DFT results

With GGA-PBEsol, we obtain for a (110)-oriented slab of LaAu2 (ca. 8 Å thick) an electronic density of states near the Fermi level (within about 0.2 eV) of 0.750 states/eV per atom.
With GGA-PBE, we obtain for the (0001) surface of corundum-type Ti2O3 in R-3c (4.6 Å film) an electronic density of states near the Fermi level (within about 0.2 eV) of 0.629 states/eV per atom.
Calculations on the (110) surface of bcc In (d_slab = 10.7 Å) with GGA-PBE (remark: doubtful) yield an electronic density of states near the Fermi level (within about 0.2 eV) of 0.488 states/eV per atom.
With r²SCAN, we obtain for the (100) surface of GaAl5As6 in C2/m (d_slab = 20.0 Å) (remark: doubtful) an electronic density of states near the Fermi level (within about 0.2 eV) of 0.215 states/eV per atom.